{"compound": "CaTiO3-based perovskite alloy with 2 Nd on the Ca sublattice and 2 Al on the Ti sublattice per 8 formula units", "system": "single SQS cell, stress σ = 0, SG Pm, pseudocubic setting with a ≤ b ≤ c", "method": "PBEsol", "remark": "not checked against measurements; the perovskite cell's tilts and polarity may come from its cation order", "average bond angle at anions shared by neighboring octahedra [°]": 155.9, "largest deviation of α, β or γ from 90° [°]": 0.7}
{"compound": "perovskite-phase CaTiO3 with 1 tungsten substituted for titanium and 1 calcium vacancy for every 8 formula units", "system": "minimum-energy configuration among those sampled, fully optimized, P1 symmetry, a ≤ b ≤ c in pseudocubic notation", "method": "LDA", "remark": "not checked against measurements; the perovskite cell's tilts and polarity may come from its cation order", "average bond angle at anions shared by neighboring octahedra [°]": 154.1, "largest deviation of α, β or γ from 90° [°]": 1.3}
{"compound": "perovskite CaTiO3 with 1 Mg for Ca in 8 formula units", "system": "stress-free, space group Pm, pseudocubic axes a ≤ b ≤ c", "method": "PBEsol", "remark": "not checked against measurements; the perovskite cell's tilts and polarity may come from its cation order", "average bond angle at anions shared by neighboring octahedra [°]": 151.4, "largest deviation of α, β or γ from 90° [°]": 1.2}
{"compound": "Ruddlesden-Popper Sr5Zr4O13", "system": "stress-free, space group Cmc21, the ideal Ruddlesden-Popper cell's axes a ≤ b", "method": "r2SCAN+rVV10", "remark": "not checked against measurements", "average bond angle at anions shared by neighboring octahedra [°]": 156.4, "largest deviation of α, β or γ from 90° [°]": 0.2}